DFT results

1. corundum O3V2 (R-3c), +2% biaxial strain in (11-20), no Poisson relaxation: PBEsol mean nearest-neighbour distance 1.973 Å, shortest O–X distance (X in the first shell) 1.972 Å, maximum first-shell O–neighbour separation r_max 2.034 Å
2. Co3Ni2Pt (P4/mmm), at the lattice parameters of PtNi2Al3: r2SCAN mean nearest-neighbour distance 2.510 Å, average distance from the Co site to its first coordination shell 2.678 Å
3. BaCu2O2 (I41/amd), +1.5% shear deformation between [100] and [001]: HSE06 mean nearest-neighbour distance 1.993 Å, shortest O–X distance (X in the first shell) 1.833 Å, maximum first-shell O–neighbour separation r_max 1.837 Å
4. Ni3Si3Ti2Zr (P3m1), +3% biaxial strain in (0001), no Poisson relaxation: r2SCAN mean nearest-neighbour distance 2.414 Å, shortest Zr–X distance (X in the first shell) 2.526 Å, maximum first-shell Zr–neighbour separation r_max 2.550 Å
5. Rb2MnI4 (I4/mmm), -2.25% biaxial strain in the (001) plane, other dimensions held: HSE06 mean nearest-neighbour distance 3.093 Å, shortest Rb–X distance (X in the first shell) 3.630 Å, maximum first-shell Rb–neighbour separation r_max 4.053 Å
6. GePd5 (R32), at the lattice parameters of Pd5Sn: r2SCAN mean nearest-neighbour distance 2.785 Å, average Ge-site bond length (12 nearest neighbors) 2.804 Å
7. WZrO4 (Imm2), on the lattice of WMoO4: PBEsol mean nearest-neighbour distance 1.885 Å, average Zr-site bond length (5 nearest neighbors) 2.000 Å
8. CaIr2O6 (P-31m), at the lattice parameters of BaIr2O6: r2SCAN mean nearest-neighbour distance 2.066 Å, average Ca-site bond length (6 nearest neighbors) 2.600 Å